| Compound | Space group | System | experimental value | Functional | Remark | Result |
|---|---|---|---|---|---|---|
| W2MoVTe8 | Imm2 | - | - | HSE06 | doubtful | highest spin moment of any atom 1.771 μ_B |
| Ba2MgAg7 | P-4m2 | Au substituting for Mg, 1 in 4 | - | LDA | doubtful: it includes the strain energy of another functional's geometry | energy of substitution 0.07 eV |
| NiMoO4 | Cmcm | - | NiMoO4 (C2/m): formation enthalpy = -251.3 kcal/mol (298 K) | r2SCAN+rVV10 | doubtful: it includes the strain energy of another functional's geometry | E_f -1.85 eV/atom |
| tetragonal AlRh9V2 | P4/mmm | neutral missing vanadium atom, 48-atom cell, from the pure elements | - | r2SCAN+D3(BJ)-ATM | doubtful | defect formation enthalpy ΔHf 3.79 eV |
| tetragonal Ta5Sb4 (001) surface | I4/m | 3.5 Å film | - | HISS | - | workfunction 4.23 eV |
| tetragonal SiS2 | I-42d | Se substituting for Si, 1 in 8 | - | PBEsol | - | energy of substitution 3.75 eV |
| Ca2Sn2AsP | - | (110) film, about 12 Å thick, with Y for the outermost Ca | - | PBEsol | - | workfunction 3.81 eV |
| hexagonal MoTiW2Te8 | P-6m2 | neutral oxygen in an interstitial position, 36-atom cell | - | r2SCAN | - | density of states N(E) averaged over approximately EF ± 0.4 eV 0.268 states/eV per atom |
| HfZrTi2N4 | P4mm | (110) surface, 11.0 Å film | - | PET-MAD-S 1.6 (machine-learned potential) | - | specific surface energy 1.32 J/m^2 |
| Tl2PbZrSe4 | C2/c | Hf substituting for Zr, 1 in 4 | - | r2SCAN | - | energy of substitution 0.12 eV |
| hexagonal SnNb3S6 | P6322 | vanadium incorporated on the niobium sublattice (site 2 of 2), 1 in 12 | - | PBEsol | - | energy of substitution 0.70 eV |
| Hf3Co2Au3 | P-62m | (10-10) surface, 18.0 Å film | - | r2SCAN | - | calculated bandgap energy 0.00 eV |
| trigonal InZnMoF6 (11-20) surface | P312 | 8.2 Å film | - | LDA | - | ionization energy 4.37 eV |
| TiPtTe4 | P-3m1 | neutral Ti vacancy, 24-atom cell | - | optB88-vdW | - | density of states N(E) averaged over approximately EF ± 0.4 eV 0.439 states/eV per atom |
| hexagonal Ga4Co2Zr3 | P-6 | neutral cobalt antisite on the gallium site (9-fold site), 27-atom cell, from the pure elements | - | r2SCAN+rVV10 | doubtful: it includes the strain energy of another functional's geometry | defect formation enthalpy ΔHf 1.33 eV |
| hexagonal scandium monoselenide (ScSe) | P63/mmc | sulfur incorporated on the selenium sublattice (site 1 of 2), 1 in 16 | - | LDA | - | energy of substitution -1.00 eV |
| Cd6S2Se3Te | Cm | Bi substituting for Se (site 2 of 3), 1 in 9 | - | PBEsol | doubtful: the moment doesn't fit the electron count, so bands are partly filled on this k-mesh | net spin magnetic moment per cell 0.865 μ_B; highest spin moment of any atom 0.167 μ_B |
| orthorhombic cesium metaphosphate (CsPO3) | Pnma | neutral missing cesium atom, 40-atom cell, from the pure elements | - | SCAN+rVV10 | doubtful: it includes the strain energy of another functional's geometry | defect formation enthalpy ΔHf 6.09 eV |
| Y2Sc4O9 | Cm | S substituting for O (site 7 of 9), 5.56% S | - | r2SCAN | - | a-axis length 13.94 Å; b-axis length 3.369 Å; lattice constant c 8.371 Å; doped-site bond distance d_avg, averaged over the 4 nearest neighbours 2.615 Å; ΔV/V (per-atom volumes) 5.962 % |
| hexagonal PdCa6Sb2 | P-62m | tin incorporated on the antimony sublattice, 16.7% Sn | - | HSE06 | - | density of states N(E) averaged over approximately EF ± 0.4 eV 0.513 states/eV per atom |
| nickel disilicide (NiSi2) | - | (311)-oriented film, about 15 Å thick, with Ge for the outermost Si | - | LDA | - | workfunction 4.72 eV |
| tetragonal Ga2TiHf2 (100) surface | P4/mbm | 10.4 Å film | - | PET-OMat-S (machine-learned potential) | - | specific surface energy 2.09 J/m^2 |
| delafossite CoPdO2 | - | silicon incorporated on the cobalt sublattice, 1 in 7 | - | HSE06 | - | density of states N(E) averaged over approximately EF ± 0.4 eV 0.139 states/eV per atom |
| orthorhombic Al3Cu2NiHf2Sc | Amm2 | neutral missing scandium atom, 36-atom cell | - | MS-B86bl | - | density of states N(E) averaged over approximately EF ± 0.4 eV 0.635 states/eV per atom |
| zincblende zinc sulfide | F-43m | palladium incorporated on the zinc sublattice, 1 in 16 | - | r2SCAN | - | energy of substitution 2.94 eV |
| Ti8V3CrIr4 | Pm-3m | - | - | SOGGA11 | doubtful: it includes the strain energy of another functional's geometry | E_f -0.51 eV/atom |
| monoclinic Sn2Ag4Au3 (100) surface | C2/m | 8.9 Å film | - | HSE06 | doubtful | density of states N(E) averaged over approximately EF ± 0.2 eV 0.244 states/eV per atom |
| monoclinic TiTa2HfO8 | Cm | fluorine incorporated on the oxygen sublattice (site 4 of 8), 1 in 24 | - | r2SCAN | - | density of states N(E) averaged over approximately EF ± 0.4 eV 0.137 states/eV per atom |
| IrCoCuAl | F-43m | - | - | PBEsol+DMFT | - | largest paramagnetic-state d-shell local moment at long times 0.689 μ_B; instantaneous d-shell moment (maximum over sites) 1.516 μ_B; m*/m_band 1.720 |
| monoclinic Zn2Cd3Se3S2 | Cm | - | - | PET-OMat-S (machine-learned potential) | - | Hill shear modulus 20.41 GPa; Young's modulus (Voigt–Reuss–Hill average) 54.01 GPa; highest Γ-point phonon frequency of the simulation cell 284.4 cm-1; Poisson's ratio (Hill) 0.323; polycrystalline longitudinal elastic wave velocity vl 3.964 km/s; polycrystalline shear wave velocity 2.026 km/s |
| monoclinic Al5NbTi4 | Cm | neutral missing titanium atom (next to 9 Al and 3 Ti), 30-atom cell | - | r2SCAN | - | density of states N(E) averaged over approximately EF ± 0.4 eV 0.740 states/eV per atom |
| hexagonal Cs3PoSe | P-6 | neutral missing polonium atom (site 2 of 2), 30-atom cell | - | r2SCAN | - | mean radial displacement of the defect's first coordination shell (positive outward) 0.134 Å; maximum change in position of a host atom 0.179 Å |